{"compound": "Pd3Tl2S2", "space_group": "R-3m", "method": "r2SCAN+rVV10", "formation energy [eV per atom]": -0.42}
{"compound": "BaNaAs", "space_group": "P-62m", "method": "r2SCAN meta-GGA", "magnetic moment [μB per atom]": 0.00}
{"compound": "ThK5P3", "space_group": "C2/m", "method": "r2SCAN+rVV10", "formation energy [eV per atom]": -0.66}
{"compound": "TcKO3", "space_group": "Pm-3m", "method": "r2SCAN meta-GGA", "least plasma energy over polarisations [eV]": 4.11, "share of sunlight that a flat surface absorbs [%]": 45, "share of daylight that a film 20 nm thick passes [%]": 76}
{"compound": "PtPdAc2", "space_group": "Amm2", "method": "GGA-PBEsol", "logarithmic mean energy of the phonons that couple [meV]": 7.7, "product of λ and the phonons' mean square energy [meV²]": 25}
{"compound": "Be2RhNi", "space_group": "Fm-3m", "system": "no spin", "method": "r2SCAN meta-GGA", "formation energy [eV per atom]": -0.60}
{"compound": "LiSr2BeB3O8", "space_group": "P2_1/c", "method": "r2SCAN meta-GGA", "electron effective mass [electron masses]": 0.57}
{"compound": "TaCaCsO4", "space_group": "R-3", "method": "r2SCAN meta-GGA", "magnetic moment [μB per atom]": 0.00}